Computed values

bismuth oxyselenide (Bi$_2$O$_2$Se) (I4/mmm), +3% shear, axes [001] and [110]; PBEsol; lowest zone-centre optic mode frequency (negative when imaginary) 51.42 cm-1
CaPtSiGe$_2$ (I4mm), +2.4% biaxial strain parallel to (110); PET-OMat-S (machine-learned potential); lowest zone-centre optic mode frequency (negative when imaginary) 82.32 cm-1
Ba2Ca2P2O (I4/mmm); MACE-MPA-0 (machine-learned potential); lowest zone-centre optic mode frequency (negative when imaginary) 73.22 cm-1
GaPSSe$_3$ (P1); PBEsol; lowest zone-centre optic mode frequency (negative when imaginary) 53.08 cm-1; average ε$_∞$ 7.438; mean long-wavelength refractive index 2.727
CuAg (P$\bar{6}$m2), at the lattice parameters of PdAg; r²SCAN; lowest zone-centre optic mode frequency (negative when imaginary) 64.42 cm-1; phonon-limited in-plane resistivity ρ$_{ab}$ at 300 K 6.816 μΩ-cm; c-axis resistivity due to electron-phonon scattering at 300 K 7.594 μΩ-cm; EPC constant λ 0.472; electron MFP at 300 K 11.90 nm
ScYN2 (Pmm2); PET-OMat-S (machine-learned potential); lowest zone-centre optic mode frequency (negative when imaginary) 55.02 cm-1
KIrS$_2$ (P$\bar{3}$m1), at the lattice parameters of KIrSe$_2$; r²SCAN; lowest zone-centre optic mode frequency (negative when imaginary) 72.93 cm-1; average ε$_∞$ 7.776; mean long-wavelength refractive index 2.788
zinc-blende cupric oxide, -1.2% strain applied along the [110] axis; LDA; lowest zone-centre optic mode frequency (negative when imaginary) 381.3 cm-1